First-principles data

Formula  Space group  System  Theory  Remark  Result
IrAl  Pm3̄m, cubic  Cd diffusing by the vacancy mechanism, on the Al sublattice, in a pair with one Al vacancy  r²SCAN  not checked against measurements; the ideal crystal is unstable in this method  Eb(solute–vacancy), with Eb > 0 for attraction -0.14 eV
Mo2C  Pbcn  Mg on Mo's site  r²SCAN  not checked against measurements  defect formation energy of dissolved Mg, chemical potentials fixed by bulk Mg and bulk Mo 0.58 eV
InP(110) surface, no adsorbates or surface termination groups  -  reaction NH3 → NH2* + H* (dissociative adsorption), 1.47 nm² surface cell  transition-state theory on rev-vdW-DF2//r2SCAN+rVV10  r2SCAN+rVV10 missed its lab check on barriers  log10(rate/s⁻¹) per free site from the gas at 1 Torr, 300 °C -4.1; log10(rate/s⁻¹) per free site from the gas at 1 Torr, 400 °C -3.2; base-10 logarithm of the rate constant (s⁻¹) at 100 °C, with the adsorbed state as the initial state -10.7; base-10 logarithm of the rate constant (s⁻¹) at 200 °C, with the adsorbed state as the initial state -5.8; base-10 logarithm of the rate constant (s⁻¹) at 300 °C, with the adsorbed state as the initial state -2.7; base-10 logarithm of the rate constant (s⁻¹) at 400 °C, with the adsorbed state as the initial state -0.4
monoclinic HfO2  P21/c  Al on Hf's site next to interstitial Cu, charge +3, spin 1/2, about C1 symmetry, nucleus: Cu with 5 O at 1.80 to 2.36 Å, 1 Al at 2.53 Å and 1 Hf at 2.68 Å, part of the defect, 3.24 Å from the atom with the most spin  DD-PBE0 on HSE06 geometries  -  site spin magnetisation (Voronoi-cell integration) -0.001 electrons
Ru  P6₃/mmc, hexagonal  platinum on a ruthenium site at a coherent twin boundary (CTB) on (101̄1)  r²SCAN  not checked against measurements; the reference site may not be converged  segregation energy at the smaller site in the fault plane (negative = bound) -0.007 eV; segregation energy at the lowest-energy site near the fault (negative = bound) -0.054 eV
addition of C₂H₄O₂ to [AsO₂(C₂H₃O₂)(OH)]⁻ in water to give [AsO(C₂H₃O₂)₂(OH)₂]⁻  -  ligand, in any protonation state: acetate  ωB97M-V/SMD//B3LYP-D4 with 12 explicit outer waters  not checked against measurements, and ωB97M-V/SMD's mean absolute error on binding constants is 2.5 log units; a species may have a lower form  logarithmic equilibrium constant log K at 25 °C -4.3; ΔG°_rxn(25 °C) 24.6 kJ mol⁻¹
TaSi₂  P6₂22, hexagonal  V_Ta–O complex, nearest neighbors of O: 3 Si  r²SCAN  not checked against measurements  interstitial O–vacancy binding energy without zero-point correction (positive = attractive) 1.79 eV; binding energy Eb between the vacancy and the O interstitial (zero-point vibrations included, positive if binding is favourable) 1.79 eV
a-In-Ga-O (cation ratio In:Ga = 1:1)  -  In atom (neighbours O at 2.06, 2.08, 2.08, 2.17 and 2.18 Å; nearest metal In at 3.27 Å; 2.61 Å from the defect) at interstitial H (charge +1; as a hydroxyl; nearest metals In at 2.5 Å, In at 2.6 Å, In at 2.7 Å, Ga at 2.8 Å and Ga at 2.8 Å)  LAK ΔSCF on r2SCAN geometries  not checked against measurements; a learned potential made the glass; includes a lasting rearrangement of the glass; without the cell's charged background, about 0.2 eV higher per unit of positive charge  In 3d BE shift vs. mean In BE of the defect-free film 0.27 eV